Calculated properties

According to GGA-PBEsol, PtCu4 [R-3m, No. 166] has an energy of formation of -0.04 eV per atom.

According to GGA-PBEsol, NaLiSe(110) [F-43m, No. 216] (thickness t = 4.6 Å) (remark: doubtful: the cells may differ in a second way, such as a distortion that only some of them made, so their differences needn't come from the stated change) has an electron affinity of 1.93 eV.

At the GGA-PBE level, the (010) surface of Cs2ZrPAs [Immm] (10.7 Å film) shows a surface energy of 0.23 J/m².

According to GGA-PBEsol, a neutral B vacancy in Al2BP3 [I-4m2] (30-atom cell) has a mean outward shift of the defect site's first shell of neighbours of 0.134 Å and a largest shift of a host atom of 0.217 Å.